First-principles data

HfTi6N7 (C2/m, No. 12), uniaxial strain ε = -1.6% along [001]
functional: revPBE
electronic DOS in a window of about ±0.4 eV centered on the Fermi energy: 0.401 states/eV per atom

Be2NiCdAl2 (Pm), at 12 GPa
functional: GGA-PBEsol
electronic DOS in a window of about ±0.4 eV centered on the Fermi energy: 0.347 states/eV per atom

Nb2WMoS8 (P-6m2)
functional: r²SCAN+rVV10
remark: doubtful
electronic DOS in a window of about ±0.4 eV centered on the Fermi energy: 0.345 states/eV per atom

ordered W0.5Mo0.5Si2 (Cmme, No. 67), (010) plane strained biaxially by +1%
functional: rVV10
electronic DOS in a window of about ±0.4 eV centered on the Fermi energy: 0.122 states/eV per atom

Sr3Ru2O5Br2 (I4/mmm, No. 139), +3% (001) biaxial strain, out-of-plane dimension fixed
functional: GGA-PBEsol
electronic DOS in a window of about ±0.4 eV centered on the Fermi energy: 0.659 states/eV per atom
strain energy Es: 13.70 meV/atom
half-trace of the in-plane stress tensor (compression negative): 4.037 GPa

Hf6NbC4N3 (R3m), -1% biaxial strain in the (11-20) plane
functional: GGA-PBEsol
electronic DOS in a window of about ±0.4 eV centered on the Fermi energy: 0.214 states/eV per atom
strain energy Es: 4.246 meV/atom
half-trace of the in-plane stress tensor (compression negative): -5.927 GPa

CoInCu (P3m1, No. 156)
functional: GGA-PBE
electronic DOS in a window of about ±0.4 eV centered on the Fermi energy: 1.012 states/eV per atom
largest local magnetic moment (spin contribution): 1.595 μB

CoNi4Si10 (I4/mmm), +2% biaxial strain in the (001) plane
functional: DFT-LDA
electronic DOS in a window of about ±0.4 eV centered on the Fermi energy: 0.252 states/eV per atom

WMoTe4 (P21/m), -3.6% uniaxial strain along [010], other dimensions held
functional: r²SCAN+D3(BJ)
electronic DOS in a window of about ±0.4 eV centered on the Fermi energy: 0.270 states/eV per atom
strain energy Es: 13.26 meV/atom
longitudinal stress in uniaxial tension (+) or compression (−): -4.438 GPa

LaNi2Zn (P6_3/mmc, No. 194), (0001) plane strained biaxially by -2.4%
functional: GGA-PBEsol
electronic DOS in a window of about ±0.4 eV centered on the Fermi energy: 0.608 states/eV per atom
strain energy Es: 11.55 meV/atom
half-trace of the in-plane stress tensor (compression negative): -5.059 GPa

HfGeNb2O8 (Pmm2, No. 25)
functional: r2SCAN meta-GGA
electronic DOS in a window of about ±0.4 eV centered on the Fermi energy: 0.417 states/eV per atom

Nb2WMoSe8 (Pmm2, No. 25), uniaxial strain ε = -0.75% along [001]
functional: GGA-PBE
remark: doubtful: the average over energy may be far from the value at the Fermi level itself, and can even change the other way
electronic DOS in a window of about ±0.4 eV centered on the Fermi energy: 0.470 states/eV per atom

TaVSe5 (P2/m, No. 10)
functional: GGA-PBEsol
electronic DOS in a window of about ±0.4 eV centered on the Fermi energy: 0.658 states/eV per atom
spin polarisation in the vicinity of the Fermi level: 6.36 %
largest local magnetic moment (spin contribution): 0.738 μB

HfMo2N3 (Cm, No. 8)
functional: r2SCAN meta-GGA
electronic DOS in a window of about ±0.4 eV centered on the Fermi energy: 0.268 states/eV per atom
E_rel (reference: C2/m ordering, 33% unlike pairs): -37.24 meV/atom

HfNbTi2O8 (Cm, No. 8)
functional: GGA-PBEsol
remark: doubtful
electronic DOS in a window of about ±0.4 eV centered on the Fermi energy: 0.295 states/eV per atom

Pd2Ni2GeSi (P-6, No. 174), +5.4% shear deformation between [0001] and [1-100]
functional: GGA-PBE
electronic DOS in a window of about ±0.4 eV centered on the Fermi energy: 0.294 states/eV per atom
strain energy Es: 10.69 meV/atom
shearing stress: 4.770 GPa